Ni2Ag2In5Bi (P3m1) by r²SCAN => unit cell dimension a 4.545 Å, length of lattice vector c 11.84 Å, mass per unit volume 8.748 g/cm³, average nearest-neighbour interatomic distance 2.767 Å, shortest In–neighbor distance in the first coordination shell 2.637 Å, longest In–neighbour distance in the first coordination sphere 3.485 Å